crystal; space group; case; theory; remark; result
a 3-atom Rh cluster on bare RuO2(110); -; lowest form found, unreacted with the surface; DFT-PBEsol; "the same calculation in r2SCAN+rVV10 missed its lab check; the slab's magnetism may be an artefact; its magnetic state differs between methods"; "energy per atom relative to the bulk metal 1.89 eV; binding energy per atom against free atoms (positive if bound) 4.79 eV"
clean (110) surface of tungsten; -; "reaction MoO2Cl2 → MoO2Cl* + Cl* at a full inhibitor layer of acetic acid (bound by AcOH → C2H3O2* + ½ H2; 7.4 per nm²), supercell area of 1.48 nm²"; optB88-vdW//r²SCAN+rVV10; "not checked against measurements; from a constrained structure, not a true saddle; the inhibitors move aside, over an unknown barrier"; transition-state energy (relative to the separated reactants) 0.87 eV
wurtzite AlN with B on 16.7% of the cation sites; -; (0001) film at -1% biaxial strain, one quasi-random Al40B8N48 cell; DFT-r2SCAN; the same calculation in r2SCAN+rVV10 missed its lab check; "optical permittivity perpendicular to c 4.29; optical permittivity along c 4.52"
m-hafnium dioxide; -; tin–vacancy pair moving on the hafnium sublattice, path: the lowest for long-range travel along one line, charge -4; DFT-PBEsol; "a rival form or path lies close; not checked against measurements"; "lowest principal value of the saddle's elastic dipole less the ground state's orientation average (positive if it expands the crystal) -9.8 eV; middle principal value of the saddle's elastic dipole less the ground state's orientation average (positive if it expands the crystal) -1.9 eV; highest principal value of the saddle's elastic dipole less the ground state's orientation average (positive if it expands the crystal) 15.3 eV"
Lu-substituted wurtzite AlN (33.3% cation-site substitution); -; fully relaxed, one Al₃₂Lu₁₆N₄₈ SQS, uniform switching through the layered hexagonal (P6_3/mmc) structure; r²SCAN+rVV10; not checked against measurements; "switching barrier 167.6 meV per formula unit; energy of the reversed state relative to the start, with the dopants left in place 1.9 meV per formula unit; spontaneous polarization (half the charge switched along c) 109.1 μC/cm²"
bare NiSi(010), in the setting Pnma, whose b is the shortest axis; -; "F atom (bonded to W; F-W 1.87 Å) of intact adsorbed WF6, coverage 0.89 per nm²"; r²SCAN+rVV10; "the thin slab distorts; the surface is metastable, as it has a lower form; partly dissociated, with a bond stretched by over 18%; at best metastable, as a reacted form is lower"; height above the adsorbate-free surface's top heavy atom 3.8 Å
elemental silicon; -; sulfur substitutional next to a selenium substitutional, charge state 0; DFT-r2SCAN; "such values missed their lab check; one k-point can split like atoms by about 0.3 eV; the frozen core may make Si's shifts 10 to 20% too large"; "initial-state Si 2p binding-energy shift from the perfect crystal (mean over 3 atoms 3.0 Å from the defect's centre) 0.69 eV; initial-state Si 2p binding-energy shift from the perfect crystal (mean over 3 atoms 3.2 Å from the defect's centre) 0.60 eV; initial-state Si 2p binding-energy shift from the perfect crystal (mean over 3 atoms 4.0 Å from the defect's centre) 0.15 eV; initial-state Si 2p binding-energy shift from the perfect crystal (mean over 3 atoms 4.8 Å from the defect's centre) 0.01 eV; initial-state Si 2p binding-energy shift from the perfect crystal (mean over 3 atoms 5.0 Å from the defect's centre) 0.02 eV"
Ga₉Ni₁₃; No. 12; r2SCAN-relaxed structure, b < c < a; LAK + Boltzmann transport with a constant mean free path; the same calculation in r2SCAN missed its lab check; ordinary weak-field Hall coefficient at 295 K (negative if electron-like) (averaged over directions) -0.506 ×10⁻¹⁰ m³/C
TiO₂:Al (rutile, 2 Al_Ti + 1 V_O in 8 f.u.); -; lowest arrangement found, (110) film strained 50% of the way to the lattice of SnO2, space group P1, the ideal rutile cell's axes a ≤ b; PBEsol on r²SCAN+rVV10 geometries; not checked against measurements; "mean Born effective charge of Al along a 3.46 e; mean Born effective charge of Al along b 3.48 e; mean Born effective charge of Al along c 3.59 e; mean Born effective charge of Ti along a 5.26 e; mean Born effective charge of Ti along b 5.31 e; mean Born effective charge of Ti along c 5.79 e"
anatase TiO2; I41/amd; Cu on Ti's site, charge +1, spin 2, about Cs symmetry, nucleus: Ti with 6 O at 1.84 to 2.28 Å, 3.32 Å from the atom with the most spin; DFT-HSE06; a lower, rearranged state exists; "net spin on the atom (in its Voronoi cell) -0.037 electrons; net s spin on the atom (in its PAW sphere) -0.003 electrons; net p spin on the atom (in its PAW sphere) -0.005 electrons; net d spin on the atom (in its PAW sphere) -0.035 electrons"
wurtzite GaN with Ca on 25% of the cation sites and Ge on 25% of the cation sites; -; stress-free, one quasi-random Ga24Ca12Ge12N48 cell; DFT-PBEsol; not checked against measurements; "static permittivity perpendicular to c (at fixed strain) 12.29; static permittivity along c (at fixed strain) 12.91"
bare a-InGaZnO₄; -; C atom (bonded to 3 H and O) of intact adsorbed MeOH, at a coverage of 0.86/nm²; r²SCAN ΔSCF on r²SCAN+rVV10 geometries; "not checked against measurements; one small patch, and a learned potential made the glass"; "core-level C 1s binding-energy shift (relative to C bonded to 3 H and O in gaseous MeOH) 0.19 eV; initial-state part of the C 1s shift (relative to C bonded to 3 H and O in gaseous MeOH) 1.47 eV; final-state (screening) part of the C 1s shift (relative to C bonded to 3 H and O in gaseous MeOH) -1.28 eV"